compound; symmetry; case; functional; remark; result
rhombohedral sodium lanthanum sulfide; R-3m; -; MACE-MPA-0 (machine-learned potential); -; lowest zone-center optical phonon frequency (negative if imaginary) 108.2 cm⁻¹
rhombohedral Mg2AsBr; R3m; external pressure of 2 GPa; PET-OMat-S (machine-learned potential); -; average volume per atom 27.6 Å^3/atom
CuInC2O6; R-3; -; PBE; -; E_f -1.23 eV atom⁻¹
epsilon-iron monosilicide; -; +1.6% [001] uniaxial strain; PBE; -; average volume per atom 11.1 Å^3/atom
FeTaS4; Cmmm; -; PBE; -; "unit cell dimension a 7.869 Å; unit-cell parameter b 8.164 Å; c lattice constant 3.416 Å; mass per unit volume 5.524 g/cm³; average nearest-neighbor distance ⟨dNN⟩ 2.313 Å; minimum first-shell distance around S 2.242 Å"
hexagonal intermetallic IrPtAu2; P-6m2; -; MACE-MPA-0 (machine-learned potential); -; lowest zone-center optical phonon frequency (negative if imaginary) 18.57 cm⁻¹
trigonal CuHfN2 (copper hafnium nitride); P3m1; -; LDA; -; calculated bandgap energy 0.00 eV
zincblende Si0.5Ge0.5; -; -; PBEsol; doubtful: it includes the strain energy of another functional's geometry; structural energy difference relative to the R-3m form 2.04 meV per atom
trigonal ordered Mg0.25Zn0.75O; P3m1; (0001) plane strained biaxially by -1.2%; PBEsol; -; "directionally averaged hole effective mass (harmonic mean) 0.774 mₑ; strain energy Es 2.453 meV per atom; average of the two in-plane principal stresses (tension taken as positive) -2.610 GPa"
ScPd2In; Fm-3m; on the lattice of ScAg2In; PET-OMat-S (machine-learned potential); -; bulk elastic modulus 74 GPa
rhombohedral CaTlScN2 (calcium thallium scandium nitride); R3m; -; PBEsol; -; E_f -0.92 eV atom⁻¹
monoclinic TaVO5 (tantalum vanadium oxide); P2/m; -; r2SCAN; -; calculated smallest direct gap 0.947 eV
cubic GeSiO3; Pm-3m; -; revPBE; -; bulk elastic modulus 197 GPa
tetragonal intermetallic Y2CoGa8; P4/mmm; -1% [001] uniaxial strain; PBE; -; average volume per atom 18.2 Å^3/atom
orthorhombic TiSn3O8 (titanium tin oxide); Immm; -; LDA; -; calculated bandgap energy 1.39 eV
monoclinic intermetallic FeCoNi2; Cm; -; MEAM (force field); -; bulk elastic modulus 195 GPa